compound; space group; system; method; remark; result
Al in place of one Zr atom 1.1 Å below the Si-terminated ZrSi2(021) surface; -; axes c < a < b; RPBE on rescaled rev-vdW-DF2 geometries; "the same calculation in rev-vdW-DF2 missed its lab check on pure metals; reference state: metastable, as a structure with a displaced host atom lies lower"; segregation energy relative to the equivalent site 4.6 Å below the surface (negative if this site is favored) -1.07 eV
isolated V⁰–Ga⁰ atom pair; -; lowest-energy state found, with respect to the isolated atoms; scalar-relativistic CCSD(T); not checked against measurements; "pair interaction energy at an interatomic distance of 1.2 Å 39.38 eV; pair interaction energy at an interatomic distance of 1.3 Å 25.78 eV; pair interaction energy at an interatomic distance of 1.4 Å 17.16 eV; pair interaction energy at an interatomic distance of 1.6 Å 7.184 eV; pair interaction energy at an interatomic distance of 1.8 Å 2.532 eV; pair interaction energy at an interatomic distance of 2 Å 0.249 eV"
a-HfO2 (6.7 OH/nm²); -; "reaction O-H* + HfI4 → O-HfI3* + HI at a full inhibitor layer of aniline (bound by aniline + OH* → C6H6N* + H2O; 4.2 per nm²), A = 1.19 nm², P = 10 Pa"; transition-state theory on r²SCAN+rVV10; "not checked against measurements; a higher saddle may lie on the way; one patch of a glass that a learned potential made; other bonds change too; with estimated vibrations"; "log10 of the net rate per site in s⁻¹ at 150 °C, ignoring competing reactions -27.1; log10 of the net rate per site in s⁻¹ at 250 °C, ignoring competing reactions -22.4; log10 of the net rate per site in s⁻¹ at 350 °C, ignoring competing reactions -19.1"
In-Ga-Zn oxide (amorphous, 3:1:2 metal atomic ratio); -; "O atom (bonded to 2 In and 1 Ga; 3.07 Å from the defect) at interstitial H (charge -1; as a hydroxyl; nearest metals In at 2.6 Å, In at 2.7 Å, In at 3.0 Å, In at 3.0 Å and In at 3.1 Å)"; LAK on r²SCAN geometries; "such values missed their lab check; a learned potential made the glass; the structure isn't a minimum in HSE06; it may ionize in a larger cell; metals trap two of the electrons, and in HSE06 such forms are almost never as stable as charge +1; includes a lasting rearrangement of the glass"; C_Q(¹⁷O) 5.59 MHz
hydrogen-terminated silicon (111) with one hydrogen atom on each outermost silicon atom; -; "Cl atom (bonded to Si of the surface; one of 2 alike) of reacted Cl2 (split into 2 × Cl (on Si)), adsorbed at an areal density of 0.87/nm²"; PBEsol ΔSCF on r²SCAN+rVV10 geometries; other products may be lower; Cl 2p3/2 XPS binding energy referred to the vacuum level of the surface before adsorption and calibrated to a single measured peak 203.61 eV
O vacancy with added H near the amorphous HfO2/amorphous In3GaZn2O8 interface; -; 2.9 Å from interface 1 on the amorphous In3GaZn2O8 side; HISS; "one site in one model; includes a wider rearrangement of the stack; a lower structure may be missing; the passivant doesn't stay bonded at the defect; its depth differs with its charge; not checked against measurements"; "E_bind of H (isolated-atom reference, positive = stable against loss of the atom), EF at the amorphous In3GaZn2O8 VBM 5.42 eV; Eb(H) at EF = midgap of a-In3GaZn2O8 (vs. free H atom, Eb > 0 means bound) 3.83 eV"
the gas-phase ion-pair formation e⁻ + IrCl(PF3) → IrCl⁺ + PF3⁻ + e⁻; -; -; r²SCAN-D4//ωB97X-D3(BJ); not checked against measurements; thermodynamic threshold energy at 0 K 11.83 eV
LaSi2; I41/amd; Si vacancy; r²SCAN + dilute-defect thermodynamics; this method missed its lab check on diffusion in compounds; "effective formation energy at 300 °C in the stoichiometric crystal 0.75 eV; Arrhenius formation energy at 300 °C in La-rich material (0.2 at.% excess La) 0.00 eV; Arrhenius formation energy at 300 °C in Si-rich material (0.2 at.% excess Si) 1.14 eV"
the gas-phase reaction GeEt4 + H2O → GeEt3(OH) + C2H6; -; -; transition-state theory on ωB97M-V//PBE0-D3(BJ); "not checked against measurements; the barrier from the reactants' complex may be much higher"; "log10(k′/s⁻¹), with k′ the pseudo-first-order rate constant at 100 Pa co-reactant and 200 °C -20.7; log10(k′/s⁻¹), with k′ the pseudo-first-order rate constant at 100 Pa co-reactant and 300 °C -16.5; log10(k′/s⁻¹), with k′ the pseudo-first-order rate constant at 100 Pa co-reactant and 400 °C -13.6"
a regular Si-Si bond near the interface of SiO2 on Si(001); -; 0.2 Å into the amorphous SiO2 from interface 2, total charge 0, reaction: Si-Si + HCl → Si-Cl + H-Si; RPBE; "one path at one site in one model; an end point may not be fully relaxed; more than one step, with one saddle converged; not checked against measurements"; forward reaction barrier 2.60 eV
Al(CF3) + H⁺ + 2e⁻ channel in the electron ionization of gas-phase AlH(CF3); -; -; PBE0-D3(BJ)//ωB97X-D3(BJ); not checked against measurements; thermodynamic threshold energy at 0 K 15.56 eV
Si–O bond-breaking reaction of the HF2⁻ anion with the titanium silicate cluster Si(OH)3-OTi(OH)3 in water; -; 3 added explicit waters, c(etchant) = 1 mol/L, along the associative path; LC-ωPBE-D3(BJ)/SMD//B3LYP-D4; "this method missed its lab check; the change with temperature is unreliable; the metal has fewer neighbors than in many solids, so may react far more easily than its film; the metal may hold too few waters; forms with a further bridge, which can be much lower, were left out"; log₁₀(k_TST/s⁻¹) per bond (80 °C, [etchant] = 1 M) 3.3
In-Ga-Zn oxide (amorphous, 2:1:2 metal atomic ratio); -; O atom (bonded to 1 In, 1 Ga and 1 Zn at 1.82 to 2.09 Å), sample 4, generated by quenching, no defect introduced; r²SCAN with semicore states; "such values missed their lab check; a learned potential made the glass"; C_Q(¹⁷O) 4.74 MHz
step N2H4* + F* → NH2NH* + HF* on Mo(110) with a preadsorbed F coverage of 7.1 nm⁻²; -; A = 1.12 nm²; harmonic transition-state theory on rev-vdW-DF2; "this method missed its lab check on clean surfaces' barriers; the layer rearranges into a higher form than its reference, and a lower one may exist; an adsorbed state may be short-lived"; log10 of the backward rate constant in site⁻¹ s⁻¹ at 300 °C and unit coverages 10.4
β-Ga2O3(010) slab with a fluorinated surface holding 11.6 F per nm²; -; reaction GaBr2* + F* → Ga vacancy + GaFBr2(g) at a top Ga atom (originally bonded to 3 F and 2 O), cell area 1.37 nm²; ωB97M-V//r²SCAN+rVV10; "not checked against measurements; a state may be metastable; the surface is metastable, as it has a lower form"; desorption energy of the volatile etch product 4.40 eV
the gas-phase ion-pair formation e⁻ + WF5Cl → WF5⁺ + Cl⁻ + e⁻; -; -; PBE0-D3(BJ)//ωB97X-D3(BJ); not checked against measurements; thermodynamic threshold energy at 0 K 8.77 eV